Calculated properties

Within r2SCAN+rVV10, BiLa2 [I4/mmm] is found to have a vibrational Helmholtz energy A_vib at 50 K of 14 meV atom⁻¹, a vibrational Helmholtz energy A_vib at 100 K of 5 meV atom⁻¹, a vibrational Helmholtz energy A_vib at 200 K of -29 meV atom⁻¹, a vibrational Helmholtz energy A_vib at 298 K of -74 meV atom⁻¹, a vibrational Helmholtz energy A_vib at 600 K of -259 meV atom⁻¹ and a vibrational Helmholtz energy A_vib at 1000 K of -564 meV atom⁻¹.
AlPtZr [P-62m] was studied in DFT-r2SCAN, where its vibrational Helmholtz energy A_vib at 50 K equals 32 meV atom⁻¹, its vibrational Helmholtz energy A_vib at 100 K equals 29 meV atom⁻¹, its vibrational Helmholtz energy A_vib at 200 K equals 10 meV atom⁻¹, its vibrational Helmholtz energy A_vib at 298 K equals -19 meV atom⁻¹, its vibrational Helmholtz energy A_vib at 600 K equals -151 meV atom⁻¹ and its vibrational Helmholtz energy A_vib at 1000 K equals -386 meV atom⁻¹.
Within DFT-r2SCAN, Cu2La2O5 [C2/m] is found to have a vibrational Helmholtz energy A_vib at 50 K of 52 meV atom⁻¹, a vibrational Helmholtz energy A_vib at 100 K of 50 meV atom⁻¹, a vibrational Helmholtz energy A_vib at 200 K of 38 meV atom⁻¹, a vibrational Helmholtz energy A_vib at 298 K of 17 meV atom⁻¹, a vibrational Helmholtz energy A_vib at 600 K of -84 meV atom⁻¹ and a vibrational Helmholtz energy A_vib at 1000 K of -276 meV atom⁻¹.
Within DFT-r2SCAN, rock-salt YSe [Fm-3m] is found to have a vibrational Helmholtz energy A_vib at 50 K of 24 meV atom⁻¹, a vibrational Helmholtz energy A_vib at 100 K of 19 meV atom⁻¹, a vibrational Helmholtz energy A_vib at 200 K of -4 meV atom⁻¹, a vibrational Helmholtz energy A_vib at 298 K of -38 meV atom⁻¹, a vibrational Helmholtz energy A_vib at 600 K of -188 meV atom⁻¹ and a vibrational Helmholtz energy A_vib at 1000 K of -446 meV atom⁻¹.
antifluorite Mg2Pb was studied in DFT-r2SCAN, where its vibrational Helmholtz energy A_vib at 50 K equals 27 meV atom⁻¹, its vibrational Helmholtz energy A_vib at 100 K equals 22 meV atom⁻¹, its vibrational Helmholtz energy A_vib at 200 K equals 0.0 meV atom⁻¹, its vibrational Helmholtz energy A_vib at 298 K equals -33 meV atom⁻¹, its vibrational Helmholtz energy A_vib at 600 K equals -179 meV atom⁻¹ and its vibrational Helmholtz energy A_vib at 1000 K equals -431 meV atom⁻¹.
Within DFT-r2SCAN, Na2Zn(OH)4 [P21/c] is found to have a vibrational Helmholtz energy A_vib at 50 K of 146 meV atom⁻¹, a vibrational Helmholtz energy A_vib at 100 K of 145 meV atom⁻¹, a vibrational Helmholtz energy A_vib at 200 K of 136 meV atom⁻¹, a vibrational Helmholtz energy A_vib at 298 K of 120 meV atom⁻¹, a vibrational Helmholtz energy A_vib at 600 K of 43 meV atom⁻¹ and a vibrational Helmholtz energy A_vib at 1000 K of -107 meV atom⁻¹.
Mg2CrV3O8 [R-3] was studied in r2SCAN+U, where its vibrational Helmholtz energy A_vib at 50 K equals 75 meV atom⁻¹, its vibrational Helmholtz energy A_vib at 100 K equals 74 meV atom⁻¹, its vibrational Helmholtz energy A_vib at 200 K equals 69 meV atom⁻¹, its vibrational Helmholtz energy A_vib at 298 K equals 57 meV atom⁻¹, its vibrational Helmholtz energy A_vib at 600 K equals -13 meV atom⁻¹ and its vibrational Helmholtz energy A_vib at 1000 K equals -161 meV atom⁻¹.
Within r2SCAN+rVV10, AuPS4 [P-1] is found to have a vibrational Helmholtz energy A_vib at 50 K of 47 meV atom⁻¹, a vibrational Helmholtz energy A_vib at 100 K of 42 meV atom⁻¹, a vibrational Helmholtz energy A_vib at 200 K of 24 meV atom⁻¹, a vibrational Helmholtz energy A_vib at 298 K of -2 meV atom⁻¹, a vibrational Helmholtz energy A_vib at 600 K of -124 meV atom⁻¹ and a vibrational Helmholtz energy A_vib at 1000 K of -343 meV atom⁻¹.
B6Ba7BiO18 [R-3] was studied in DFT-r2SCAN, where its vibrational Helmholtz energy A_vib at 50 K equals 79 meV atom⁻¹, its vibrational Helmholtz energy A_vib at 100 K equals 76 meV atom⁻¹, its vibrational Helmholtz energy A_vib at 200 K equals 63 meV atom⁻¹, its vibrational Helmholtz energy A_vib at 298 K equals 42 meV atom⁻¹, its vibrational Helmholtz energy A_vib at 600 K equals -55 meV atom⁻¹ and its vibrational Helmholtz energy A_vib at 1000 K equals -236 meV atom⁻¹.
Within DFT-r2SCAN, CTa2 [Pnma] is found to have a vibrational Helmholtz energy A_vib at 50 K of 60 meV atom⁻¹, a vibrational Helmholtz energy A_vib at 100 K of 58 meV atom⁻¹, a vibrational Helmholtz energy A_vib at 200 K of 45 meV atom⁻¹, a vibrational Helmholtz energy A_vib at 298 K of 25 meV atom⁻¹, a vibrational Helmholtz energy A_vib at 600 K of -76 meV atom⁻¹ and a vibrational Helmholtz energy A_vib at 1000 K of -265 meV atom⁻¹.
Within r2SCAN+rVV10, ZnAl4S7 [Pmn21] is found to have a vibrational Helmholtz energy A_vib at 50 K of 50 meV atom⁻¹, a vibrational Helmholtz energy A_vib at 100 K of 48 meV atom⁻¹, a vibrational Helmholtz energy A_vib at 200 K of 34 meV atom⁻¹, a vibrational Helmholtz energy A_vib at 298 K of 12 meV atom⁻¹, a vibrational Helmholtz energy A_vib at 600 K of -94 meV atom⁻¹ and a vibrational Helmholtz energy A_vib at 1000 K of -293 meV atom⁻¹.
double perovskite IrNaO6Pr2 was studied in DFT-r2SCAN, where its vibrational Helmholtz energy A_vib at 50 K equals 59 meV atom⁻¹, its vibrational Helmholtz energy A_vib at 100 K equals 57 meV atom⁻¹, its vibrational Helmholtz energy A_vib at 200 K equals 46 meV atom⁻¹, its vibrational Helmholtz energy A_vib at 298 K equals 27 meV atom⁻¹, its vibrational Helmholtz energy A_vib at 600 K equals -69 meV atom⁻¹ and its vibrational Helmholtz energy A_vib at 1000 K equals -251 meV atom⁻¹.
MgSiS3 [P21/m] was studied in r2SCAN+rVV10, where its vibrational Helmholtz energy A_vib at 50 K equals 51 meV atom⁻¹, its vibrational Helmholtz energy A_vib at 100 K equals 48 meV atom⁻¹, its vibrational Helmholtz energy A_vib at 200 K equals 36 meV atom⁻¹, its vibrational Helmholtz energy A_vib at 298 K equals 15 meV atom⁻¹, its vibrational Helmholtz energy A_vib at 600 K equals -89 meV atom⁻¹ and its vibrational Helmholtz energy A_vib at 1000 K equals -284 meV atom⁻¹.
NASICON-type AgO12P3Zr2 was studied in DFT-r2SCAN, where its vibrational Helmholtz energy A_vib at 50 K equals 86 meV atom⁻¹, its vibrational Helmholtz energy A_vib at 100 K equals 84 meV atom⁻¹, its vibrational Helmholtz energy A_vib at 200 K equals 73 meV atom⁻¹, its vibrational Helmholtz energy A_vib at 298 K equals 55 meV atom⁻¹, its vibrational Helmholtz energy A_vib at 600 K equals -30 meV atom⁻¹ and its vibrational Helmholtz energy A_vib at 1000 K equals -195 meV atom⁻¹.
Within DFT-r2SCAN, GaAl2CrS6 [C2/c] is found to have a vibrational Helmholtz energy A_vib at 50 K of 48 meV atom⁻¹, a vibrational Helmholtz energy A_vib at 100 K of 46 meV atom⁻¹, a vibrational Helmholtz energy A_vib at 200 K of 34 meV atom⁻¹, a vibrational Helmholtz energy A_vib at 298 K of 13 meV atom⁻¹, a vibrational Helmholtz energy A_vib at 600 K of -92 meV atom⁻¹ and a vibrational Helmholtz energy A_vib at 1000 K of -289 meV atom⁻¹.
Within DFT-r2SCAN, face-centered cubic Ac is found to have a vibrational Helmholtz energy A_vib at 50 K of 4 meV atom⁻¹, a vibrational Helmholtz energy A_vib at 100 K of -11 meV atom⁻¹, a vibrational Helmholtz energy A_vib at 200 K of -59 meV atom⁻¹, a vibrational Helmholtz energy A_vib at 298 K of -119 meV atom⁻¹, a vibrational Helmholtz energy A_vib at 600 K of -349 meV atom⁻¹ and a vibrational Helmholtz energy A_vib at 1000 K of -713 meV atom⁻¹.